DFT results

1. ordered SiTe1.5S0.5 (space group C2): DFT (PBE) electron effective mass 0.72 m_e
2. GeBiSbTe4 (space group P21/m): DFT-LDA electron effective mass 0.11 m_e
3. BiTeI (space group P63mc), sheet, 2 layers: rVV10 electron effective mass 0.26 m_e
4. Mg2Zn2CdO5 (magnesium zinc cadmium oxide) (space group Cm): DFT-LDA electron effective mass 0.20 m_e
5. AlNaSSe (space group R3m): r2SCAN meta-GGA electron effective mass 0.39 m_e
6. YAl3P4 (yttrium aluminum phosphide) (space group Cm): DFT (PBE) electron effective mass 0.61 m_e
7. Bi2Cl5F (space group I4/mmm): GLLB-SC electron effective mass 0.22 m_e
8. ordered Mg0.5Zn0.5Te (space group P-4m2): WC electron effective mass 0.12 m_e
9. Lu2AlGaO6 (lutetium aluminum gallium oxide) (space group Cm): DFT (PBEsol) electron effective mass 0.37 m_e
10. 3R-WS2, two-dimensional crystal, 3L: LDA (VWN) electron effective mass 0.63 m_e
11. ordered AlP0.5As0.5 (space group R3m): r2SCAN meta-GGA electron effective mass 0.32 m_e
12. Ge2TeSe (space group Pmc21), sheet, 1 layer: DFT-LDA (remark: doubtful) electron effective mass 0.11 m_e
13. LuBiV2O8 (lutetium bismuth vanadium oxide) (space group I-4): DFT (PBE) (remark: doubtful) electron effective mass 2.50 m_e
14. Sb3GaSeS3Te2 (space group Cm): r²SCAN+D3(BJ) electron effective mass 0.30 m_e
15. HgZnCd2Mg2Te6 (space group C2): LDA+U electron effective mass 0.09 m_e
16. α-HfNCl: PBE+D3(BJ) (remark: doubtful) electron effective mass 0.53 m_e
17. ordered ZrBr1.5Cl2.5 (space group P1): DFT-LDA (remark: doubtful) electron effective mass 2.87 m_e
18. PbTiSrBaO6 (space group Pmm2): r2SCAN meta-GGA electron effective mass 0.51 m_e
19. InBN2 (space group P3m1): DFT (PBE) electron effective mass 0.16 m_e
20. Rb3CsBr2I2 (space group I4mm): DFT (PBEsol) electron effective mass 0.29 m_e
21. Mg4ZnCdO6 (space group C2/m): DFT (PBE) electron effective mass 0.28 m_e
22. Ga2SeS (space group Cm): r²SCAN+D3(BJ) (remark: doubtful) electron effective mass 0.44 m_e
23. Na2RbCsH4O4 (space group Cm): DFT (PBE) electron effective mass 0.52 m_e
24. ordered MoS1.5Se0.5 (space group Pm), two-dimensional crystal, 2L: DFT-LDA (remark: doubtful) electron effective mass 0.63 m_e